Calculated properties

We ran r²SCAN on AlZn3 (R-3m) (fixed Au3Al cell) and found that its Drude ħω_p (rms average over x, y and z) is 9.726 eV, its intraband plasma frequency ωp (E ∥ ab) is 10.43 eV, its ωp ∥ c is 8.129 eV, its direction-averaged resistivity scaling figure of merit (ρ0λ) is 7.716 10⁻¹⁶ Ω m², its ρλ perpendicular to the c-axis is 6.841 10⁻¹⁶ Ω m² and its ρ0λ along c is 10.37 10⁻¹⁶ Ω m².